At the PBEsol level, tetragonal potassium silver carbide (KAgC2) [#123] shows a calculated direct gap E_g,dir of 2.468 eV. According to PBEsol, the Heusler GaNi2Ti (110) surface [#225] (4.1 Å thick film) has a mean density of states in a window of roughly ±0.2 eV centred on E_F of 1.153 states/eV per atom. At the HSE06 level, a neutral Zn-on-As antisite (Zn_As) (7-fold site) in triclinic strontium calcium zinc arsenide (SrCaZn2As3) [#2] (vs. pure elements, 28 atoms/cell) (remark: doubtful: it includes the strain energy of another functional's geometry) shows a ΔE_f of 3.0 eV. At the HISS level, hexagonal Ta4Cr3 intermetallic [#191] shows a calculated band-gap energy of 0.0 eV. At the r2SCAN level, monoclinic Bi4Li4Se3S [#8] shows a crystallographic density D_x of 5.860 g/cm^3, a mean nearest-neighbour distance of 2.564 Å, a length of lattice vector a of 9.396 Å, a lattice parameter b of 9.153 Å, a unit-cell parameter c of 8.803 Å and a lattice angle β of the conventional cell of 122.0 deg. According to r2SCAN, the (010) surface of AgBi2S3F [P21/m] (3.9 Å film) has an ionization potential of 5.7 eV. According to MACE-MPA-0 (machine-learned potential), Ti2TaRh3 [P4/mmm] has a shear modulus (VRH average) of 59.38 GPa, an E_VRH of 162.6 GPa, a C11 of 308.1 GPa, a C12 of 129.6 GPa, a C13 of 173.2 GPa and a C33 of 296.9 GPa. According to r2SCAN+SOC, monoclinic Ti2NbTe2Se4 [#12] has a mean density of states in a window of roughly ±0.4 eV centred on E_F of 0.494 states/eV per atom. At the r2SCAN level, La5As4Sb [C2/m] shows a calculated band-gap energy of 0.0 eV. According to HSE06, KTl2TaSe4 [I-42m] has a calculated widest gap in the density of states around E_F of 2.923 eV and a calculated electronic gap between occupied and empty levels of 2.923 eV. At the HISS level, a neutral Te vacancy (site 4 of 4) in In5GaTe4Se2 [P3m1] (36-atom cell) shows a mean density of states in a window of roughly ±0.4 eV centred on E_F of 0.275 states/eV per atom. According to PBEsol, a neutral W vacancy (site 1 of 2) in TiTaW2Co12 [Amm2] (32-atom cell) has a mean density of states in a window of roughly ±0.4 eV centred on E_F of 1.279 states/eV per atom, a spin polarization ratio near the Fermi energy of -13.64 %, a total spin magnetic moment of the cell of 5.205 Bohr magnetons and a largest on-site spin moment of 0.536 Bohr magnetons. At the r2SCAN level, a neutral Sc vacancy (V_Sc) (next to 4 Pt, 5 Sc and 3 Sn) in monoclinic Sc2PtSn intermetallic [#11] (32-atom supercell) shows a mean density of states in a window of roughly ±0.4 eV centred on E_F of 0.378 states/eV per atom. At the r2SCAN level, a neutral Pd-on-Cu antisite (Pd_Cu) (site 6 of 7) in orthorhombic Pd3Cu13 intermetallic [#38] (32-atom supercell) shows an average outward relaxation of the first-neighbor shell around the defect of 0.039 Å and a largest displacement magnitude among host-lattice atoms of 0.069 Å. At the r2SCAN level, orthorhombic hafnium zirconium gallium antimonide (Hf4Zr2GaSb2) [#38] shows an E_f of -0.7 eV atom⁻¹. At the HSE06 level, substitutional Ge on the B site (Ge_B) (site 1 of 6) in orthorhombic B8N3P4As [#25] (1 in every 32 substituted) shows a calculated widest gap in the density of states around E_F of 0.528 eV, a calculated electronic gap between occupied and empty levels of 0.528 eV, a total spin magnetic moment of the cell of 1 Bohr magnetons and a largest on-site spin moment of 0.172 Bohr magnetons. At the r2SCAN level, orthorhombic MoPd7 intermetallic [#69] shows a length of lattice vector a of 5.540 Å, a lattice parameter b of 5.541 Å and a unit-cell parameter c of 15.53 Å. At the HISS level, the (010) surface of CaSn2Se3 [C2/m] (12.7 Å film) shows an ionization potential of 5.3 eV. According to SG4, the (110) surface plane of tetragonal tantalum molybdenum carbide (Ta3Mo3C4) [#99] (4.4 Å thick film) has a mean density of states in a window of roughly ±0.2 eV centred on E_F of 0.390 states/eV per atom. At the HSE06 level, the (10-10) surface plane of hexagonal Mg6ZnIn2 intermetallic [#189] (14.0 Å thick film) shows a mean density of states in a window of roughly ±0.2 eV centred on E_F of 0.368 states/eV per atom. At the PET-OMat-S (machine-learned potential) level, the (100) surface of SrCo2N2 [I4/mcm] (12.0 Å film) shows a γ_surf of 1.8 J/m^2. At the PBEsol level, tetragonal WPd5Cu4 intermetallic [#123] shows a lowest zone-center optical phonon frequency (negative if imaginary) of 55.15 1/cm. According to HSE06, a neutral Sb vacancy (V_Sb) in rhombohedral B4P2AsSb [#160] (vs. pure elements, 72 atoms/cell) (remark: doubtful: it includes the strain energy of another functional's geometry) has a ΔE_f of 3.5 eV. According to r2SCAN+rVV10, Ta3NbP4 [Pmm2] has a mean density of states in a window of roughly ±0.4 eV centred on E_F of 0.163 states/eV per atom. According to HSE06, CuZnGaSe3 [Cm] has a length of lattice vector a of 13.23 Å, a lattice parameter b of 3.988 Å, a unit-cell parameter c of 5.673 Å, a crystallographic density D_x of 5.349 g/cm^3, a mean nearest-neighbour distance of 2.413 Å and a lattice angle β of the conventional cell of 115.4 deg. According to r2SCAN, triclinic zirconium tin selenide (ZrSnSe4) [#2] has a mean density of states in a window of roughly ±0.4 eV centred on E_F of 0.241 states/eV per atom. According to LDA, a neutral Si-on-Ge antisite in HfGe2SiO8 [C2/m] (24-atom cell) has a calculated widest gap in the density of states around E_F of 2.394 eV and a calculated electronic gap between occupied and empty levels of 2.394 eV. According to WC, the cubic PoSe3 (001) surface [#229] (17.6 Å thick film) (remark: doubtful: it includes the strain energy of another functional's geometry) has a γ_surf of 0.4 J/m^2. At the optPBE-vdW level, hexagonal hafnium zinc antimonide (Hf5ZnSb3) [#193] shows a mean density of states in a window of roughly ±0.4 eV centred on E_F of 0.481 states/eV per atom. According to HSE06, the (10-10) surface plane of hexagonal dihafnium silicide (Hf2Si) [#189] (12.5 Å thick film) has a calculated band-gap energy of 0.0 eV. According to SevenNet-0 (machine-learned potential), orthorhombic Co6Ni3Cu intermetallic [#38] has a compression modulus of 164 GPa. According to r2SCAN, Ba2AgAuPb12 [I4/mmm] has a mean density of states in a window of roughly ±0.4 eV centred on E_F of 0.372 states/eV per atom and an excess enthalpy over a mechanical mixture of P4/mmm BaAgPb6 and P4/mmm BaAuPb6 of -0.720 meV per atom.